DFT results

rhombohedral Th2Ni7 [#166] / r²SCAN / energy of formation: -0.38 eV per atom
triclinic C12H12F3NO3S [#1] / r²SCAN+rVV10 / energy of formation: -0.45 eV per atom
trigonal PbCeTeO6 [#163] / r²SCAN / energy of formation: -1.94 eV per atom
tetragonal Fr3Mn2Cl7 [#139] / r²SCAN+U+rVV10 / energy of formation: -1.99 eV per atom
orthorhombic Sr2Cu3 [#63] / r²SCAN / energy of formation: -0.03 eV per atom
Sc2FeRu2Rh3B2 [Pbam] / r²SCAN / energy of formation: -0.70 eV per atom
L12 LaPd3 / r²SCAN / energy of formation: -0.82 eV per atom
orthorhombic Cs2MgSiS4 [#70] / r²SCAN+rVV10 / energy of formation: -1.41 eV per atom
tetragonal HfTaC2 [#123] / r²SCAN / energy of formation: -0.90 eV per atom
tetragonal Sr4GaSb4 [#137] / r²SCAN+rVV10 / energy of formation: -1.04 eV per atom
monoclinic C3H3N5O4 [#14] / r²SCAN+rVV10 / energy of formation: -0.08 eV per atom
tetragonal Sr2Pd4InSb3 [#115] / r²SCAN / energy of formation: -0.83 eV per atom
rhombohedral La12Co7Al [#148] / r²SCAN / energy of formation: -0.01 eV per atom
orthorhombic K2Hg(BrO3)2(NO3)2 [#58] / r²SCAN / energy of formation: -0.52 eV per atom
AgAu6Ga [Amm2] / r²SCAN / energy of formation: -0.04 eV per atom
C30H28N2O14Zn3 [P-1] / r²SCAN+rVV10 / energy of formation: -0.47 eV per atom
rhombohedral MgPd2Zn2Ga2 [#166] / r²SCAN / energy of formation: -0.44 eV per atom
triclinic NaCdSe [#2] / r²SCAN+rVV10 / energy of formation: -0.83 eV per atom
NiRhCuZn [F-43m] / r²SCAN / energy of formation: -0.12 eV per atom
triclinic Ca2AgWO6 [#1] / r²SCAN / energy of formation: -2.33 eV per atom
PtCr2Te6 [P-31m] / r²SCAN+rVV10 / energy of formation: -0.37 eV per atom
orthorhombic BaSr5Au6 [#65] / r²SCAN / energy of formation: -0.76 eV per atom
orthorhombic Ru2Br5Cl [#38] / r²SCAN+rVV10 / energy of formation: -0.47 eV per atom
tetragonal Cs2NbCl5F [#107] / r²SCAN+rVV10 / energy of formation: -2.27 eV per atom